{"formula": "amorphous In-Ga oxide (In:Ga = 2:1)", "case": "O atom (neighbours In at 2.05 Å (which has 6 O), In at 2.12 Å (6 O), In at 2.17 Å (6 O), In at 2.65 Å (5 O); 2.75 Å from the defect) at an O vacancy (charge 0; the missing O was bonded to 2 In and 1 Ga; nearest metals In at 1.6 Å, Ga at 1.7 Å, In at 2.6 Å, In at 3.3 Å and In at 3.6 Å)", "xc": "r²SCAN", "remark": "not checked against measurements; a learned potential made the glass; with the core hole its sign may differ", "ΔEB(O 1s, initial state) with respect to the pristine-film O average [eV]": -0.04, "initial-state O 1s core-level shift (CLS) from the same atom's binding energy in the pristine structure [eV]": 0.35}
{"formula": "Ga-Zn-O in the amorphous phase (Ga:Zn at. ratio 1:2)", "case": "O atom (bonded to 1 Ga and 3 Zn; 3.79 Å from the defect) at an O vacancy holding two H (charge 0; as two H on metals; the missing O was bonded to 1 Ga and 3 Zn; nearest metals Zn at 2.0 Å, Ga at 2.2 Å, Zn at 2.3 Å, Zn at 2.3 Å and Ga at 3.3 Å)", "xc": "r²SCAN", "remark": "not checked against measurements; a learned potential made the glass; with the core hole its sign may differ", "ΔEB(O 1s, initial state) with respect to the pristine-film O average [eV]": 0.27, "initial-state O 1s core-level shift (CLS) from the same atom's binding energy in the pristine structure [eV]": 0.04}
{"formula": "amorphous In-Ga-Zn oxide (In:Ga:Zn = 5:1:6)", "case": "O atom (bonded to 2 In and 2 Zn; 3.91 Å from the defect) at interstitial H (charge -1; as H on metal; nearest metals Zn at 1.6 Å, In at 2.0 Å, In at 3.3 Å, In at 3.3 Å and Zn at 3.4 Å)", "xc": "r²SCAN", "remark": "not checked against measurements; a learned potential made the glass; usually not the lowest form at this charge; without the cell's charged background, about 0.2 eV higher per unit of positive charge; with the core hole its sign may differ", "ΔEB(O 1s, initial state) with respect to the pristine-film O average [eV]": -0.14, "initial-state O 1s core-level shift (CLS) from the same atom's binding energy in the pristine structure [eV]": 0.02}
{"formula": "amorphous In-Ga-Zn oxide (In:Ga:Zn = 3:2:1)", "case": "O atom (bonded to 3 In and 1 Ga; 3.44 Å from the defect) at interstitial H (charge +1; as a hydroxyl; nearest metals Zn at 2.4 Å, In at 2.6 Å, Zn at 2.8 Å, Ga at 3.2 Å and Ga at 3.4 Å)", "xc": "r²SCAN", "remark": "not checked against measurements; a learned potential made the glass; without the cell's charged background, about 0.2 eV higher per unit of positive charge; with the core hole its sign may differ", "ΔEB(O 1s, initial state) with respect to the pristine-film O average [eV]": 0.50, "initial-state O 1s core-level shift (CLS) from the same atom's binding energy in the pristine structure [eV]": -0.04}
{"formula": "In-Ga-O in the amorphous phase (In:Ga at. ratio 1:5)", "case": "O atom (bonded to 2 Ga; to 3 Ga without the defect; 3.54 Å from the defect) at an O vacancy holding one H (charge -1; as H on metal; the missing O was bonded to 3 Ga; nearest metals Ga at 1.8 Å, Ga at 1.8 Å, Ga at 2.6 Å, Ga at 3.4 Å and Ga at 3.5 Å)", "xc": "r²SCAN", "remark": "not checked against measurements; a learned potential made the glass; metals trap two of the electrons, and in HSE06 such forms are almost never as stable as charge +1; includes a lasting rearrangement of the glass; without the cell's charged background, about 0.2 eV higher per unit of positive charge; with the core hole its sign may differ", "ΔEB(O 1s, initial state) with respect to the pristine-film O average [eV]": -0.73, "initial-state O 1s core-level shift (CLS) from the same atom's binding energy in the pristine structure [eV]": -0.62}
{"formula": "non-crystalline In–Ga–Zn oxide with [In]:[Ga]:[Zn] = 2:1:2", "case": "O atom (bonded to 2 In, 1 Ga and 1 Zn; 3.21 Å from the defect) at an O vacancy with one H 2.3 Å away (charge -1; as H on metal; the missing O was bonded to 2 In and 1 Zn; the metals nearest to the vacant site are In at 1.6 Å, In at 1.8 Å, Zn at 2.3 Å, Zn at 2.8 Å and Zn at 3.3 Å)", "xc": "r²SCAN", "remark": "not checked against measurements; a learned potential made the glass; metals trap two of the electrons, and in HSE06 such forms are almost never as stable as charge +1; without the cell's charged background, about 0.2 eV higher per unit of positive charge; with the core hole its sign may differ", "ΔEB(O 1s, initial state) with respect to the pristine-film O average [eV]": 0.39, "initial-state O 1s core-level shift (CLS) from the same atom's binding energy in the pristine structure [eV]": -0.10}
{"formula": "amorphous In-Ga oxide (In:Ga = 1:2)", "case": "O atom (bonded to 3 Ga; 2.74 Å from the defect) at an O vacancy holding one H (charge -1; as H on metal; the missing O was bonded to 2 In and 2 Ga; nearest metals In at 1.8 Å, Ga at 2.0 Å, In at 2.1 Å, Ga at 2.5 Å and Ga at 3.7 Å)", "xc": "r²SCAN", "remark": "not checked against measurements; a learned potential made the glass; metals trap two of the electrons, and in HSE06 such forms are almost never as stable as charge +1; without the cell's charged background, about 0.2 eV higher per unit of positive charge; with the core hole its sign may differ", "ΔEB(O 1s, initial state) with respect to the pristine-film O average [eV]": 0.20, "initial-state O 1s core-level shift (CLS) from the same atom's binding energy in the pristine structure [eV]": -0.12}
{"formula": "non-crystalline In–Ga–Zn oxide with [In]:[Ga]:[Zn] = 1:3:2", "case": "O atom (bonded to 3 Ga and 1 Zn; 2.65 Å from the defect) at an O vacancy holding two H (charge +2; as one H on metal and a hydroxyl; the missing O was bonded to 1 Ga and 3 Zn; nearest metals Zn at 1.8 Å, Zn at 1.9 Å, Ga at 2.2 Å, Zn at 2.9 Å and Ga at 3.3 Å)", "xc": "r²SCAN", "remark": "not checked against measurements; a learned potential made the glass; without the cell's charged background, about 0.2 eV higher per unit of positive charge; with the core hole its sign may differ", "ΔEB(O 1s, initial state) with respect to the pristine-film O average [eV]": 0.25, "initial-state O 1s core-level shift (CLS) from the same atom's binding energy in the pristine structure [eV]": -0.02}
{"formula": "In-Ga-O in the amorphous phase (In:Ga at. ratio 1:1)", "case": "O atom (neighbours Ga at 2.00 Å (which has 6 O), Ga at 2.01 Å (5 O), In at 2.09 Å (4 O), In at 2.36 Å (6 O)), defect-free, quenched sample 6", "xc": "r²SCAN", "remark": "not checked against measurements; a learned potential made the glass", "ΔEB(O 1s, initial state) with respect to the pristine-film O average [eV]": 0.10}
{"formula": "non-crystalline In–Ga–Zn oxide with [In]:[Ga]:[Zn] = 2:1:3", "case": "O atom (bonded to 2 In and 2 Zn; 3.33 Å from the defect) at an O vacancy holding one H (charge -1; as H on metal; the missing O was bonded to 2 In and 2 Zn; nearest metals Zn at 1.8 Å, Zn at 1.9 Å, In at 2.4 Å, In at 3.1 Å and Zn at 3.5 Å)", "xc": "r²SCAN", "remark": "not checked against measurements; a learned potential made the glass; the structure isn't a minimum in HSE06; it may ionize in a larger cell; metals trap two of the electrons, and in HSE06 such forms are almost never as stable as charge +1; without the cell's charged background, about 0.2 eV higher per unit of positive charge; with the core hole its sign may differ", "ΔEB(O 1s, initial state) with respect to the pristine-film O average [eV]": -0.16, "initial-state O 1s core-level shift (CLS) from the same atom's binding energy in the pristine structure [eV]": -0.16}
{"formula": "In-Zn-O in the amorphous phase (In:Zn at. ratio 1:3)", "case": "O atom (bonded to 4 Zn; 2.97 Å from the defect) at an O vacancy (charge +2; the missing O was bonded to 1 In and 3 Zn; nearest metals Zn at 2.2 Å, Zn at 2.4 Å, Zn at 2.4 Å, In at 2.6 Å and Zn at 3.1 Å)", "xc": "r²SCAN", "remark": "not checked against measurements; a learned potential made the glass; without the cell's charged background, about 0.2 eV higher per unit of positive charge; with the core hole its sign may differ", "ΔEB(O 1s, initial state) with respect to the pristine-film O average [eV]": 0.05, "initial-state O 1s core-level shift (CLS) from the same atom's binding energy in the pristine structure [eV]": 0.03}
{"formula": "non-crystalline In–Ga–Zn oxide with [In]:[Ga]:[Zn] = 5:1:3", "case": "O atom (bonded to 3 In and 1 Ga; 3.45 Å from the defect) at an O vacancy holding one H (charge +1; as H on metal; the missing O was bonded to 2 In and 2 Zn; nearest metals In at 1.9 Å, Zn at 2.0 Å, Zn at 2.4 Å, In at 2.6 Å and Ga at 3.5 Å)", "xc": "r²SCAN", "remark": "not checked against measurements; a learned potential made the glass; without the cell's charged background, about 0.2 eV higher per unit of positive charge; with the core hole its sign may differ", "ΔEB(O 1s, initial state) with respect to the pristine-film O average [eV]": -0.43, "initial-state O 1s core-level shift (CLS) from the same atom's binding energy in the pristine structure [eV]": -0.13}